PbC2O4 (P-1): calculated and measured properties

### Formation energy
| source | value | notes |
|---|---|---|
| rev-vdW-DF2 | -1.325 eV/atom | calculated |
| r²SCAN+rVV10 | -1.32 eV/atom | calculated |
| DFT-LDA | -1.35 eV/atom | calculated |
| lab | -851.4 kJ/mol, or -1.261 eV/atom | formation enthalpy, 298 K |